Calculated properties

InScC$_{3}$N$_{6}$ (space group Cm) by r2SCAN -> median photon energy of the optical transitions 6.373 eV
Ca6Si2NF (space group Fm-3m) by HSE06 -> theoretical bandgap energy 0.69 eV
BiMg$_{2}$KCsSb (space group Aem2), cell parameters taken from RbKMg$_{2}$BiSb by r2SCAN -> theoretical lowest direct bandgap 1.371 eV
Co4Sn (space group R-3m) by PBEsol+DMFT -> theoretical bandgap energy 0.00 eV
Ga$_{3}$In$_{2}$Mg$_{3}$ (space group Immm) by r2SCAN -> theoretical bandgap energy 0.00 eV
YLaO$_{3}$ (space group P$\bar{6}$m2), (0001) biaxial strain, ε = +0.8% by HSE06 -> strain component in the direction normal to (0001) -0.217 %
Pd$_{2}$FeSe$_{2}$ (space group Ibam), uniaxial strain ∥ [010]: -1.6% by PBEsol+DMFT -> largest long-lived d-shell local moment in the paramagnetic state 0.569 μ_B, max. instantaneous d moment 1.876 μ_B, m*/m$_{band}$ 1.608
Sn$_{2}$PbCaO$_{6}$ (space group Pmm2) by r2SCAN -> volume 13.5 Å3/atom
AlCoTi$_{2}$ (space group I4/mmm) by PET-OMat-S (machine-learned potential) -> Voigt–Reuss–Hill shear modulus 62.36 GPa, Young's modulus E in the Hill approximation 161.1 GPa, elastic stiffness coefficient c$_{11}$ 197.8 GPa, elastic stiffness coefficient c$_{12}$ 85.67 GPa, elastic stiffness coefficient c$_{13}$ 105.7 GPa, elastic stiffness coefficient c$_{33}$ 171.3 GPa
NbAlO$_{4}$ (space group P2/c) by r2SCAN (remark: doubtful) -> directionally averaged hole effective mass (harmonic mean) 2.019 m₀
InCeOSe$_{2}$ (space group P4/nmm) by MACE-MPA-0 (machine-learned potential) (remark: without LO-TO splitting) -> highest Γ-point phonon frequency 384 1/cm
MoYN$_{3}$ (space group Ama2) by BEEF-vdW -> CBM effective mass 0.73 m₀
AlIn$_{5}$P$_{3}$Sb$_{3}$ (space group P3m1) by r2SCAN -> density ρ 4.994 g/cc, ⟨d$_{NN}$⟩ 2.584 Å, cell length a 4.359 Å, c-axis lattice parameter 21.40 Å, average distance from the Al site to its 4 nearest neighbors 2.594 Å
FeW$_{3}$S$_{4}$ (space group P$\bar{1}$) by PBEsol -> net magnetic moment μ 0.42 Bohr magnetons per atom
MnCrO$_{2}$F$_{2}$ (space group Cmmm) by RPA@r2SCAN -> formation energy -2.37 eV atom⁻¹
WCrN$_{2}$ (space group Pmm2), (001) biaxial strain, ε = +0.8% by MACE-MPA-0 (machine-learned potential) -> volume 9.2 Å3/atom
FeC$_{4}$O$_{4}$ (space group Ibam) by r2SCAN+rVV10 -> density ρ 2.284 g/cc, ⟨d$_{NN}$⟩ 1.223 Å, cell length a 6.616 Å, unit-cell parameter b 13.61 Å, c-axis lattice parameter 5.425 Å, average distance from the Fe site to its 4 nearest neighbors 1.794 Å
Al$_{5}$Rh$_{2}$Ti (space group Cm), cell parameters taken from TiNi$_{2}$Al$_{5}$ by AM05 -> density of states within about 0.2 eV of the Fermi energy 0.532 states/eV per atom
BiBa$_{3}$O (space group Pm$\bar{3}$m) by PET-OMat-S (machine-learned potential) -> volume 33.5 Å3/atom
Ca2Pd3AgGa4 (space group P-4m2), +1% biaxial strain in the (001) plane, other dimensions held by r2SCAN -> ⟨d$_{NN}$⟩ 2.682 Å, shortest Ga nearest-neighbour distance 2.514 Å, longest center-to-vertex distance in the Ga coordination polyhedron 2.588 Å
BiInCuAu$_{3}$ (space group P3m1) by PET-OMat-S (machine-learned potential) (remark: doubtful: it relaxed to a cell whose proportions differ from the given one's by over 8%) -> formation energy -0.02 eV atom⁻¹
Co7Ni2Cu (space group P3m1), -3.6% uniaxial strain along [0001] by CHGNet 0.3.0 (machine-learned potential) -> strain energy 9.084 meV/atom, σ$_{uniaxial}$ (tensile > 0) -7.978 GPa
Mn$_{2}$HfPb$_{3}$O$_{9}$ (space group P$\bar{3}$m1) by HSE06 -> volume 12.0 Å3/atom
Pb$_{4}$ZnSe$_{4}$Te (space group I4mm) by r2SCAN (remark: doubtful) -> directionally averaged hole effective mass (harmonic mean) 0.319 m₀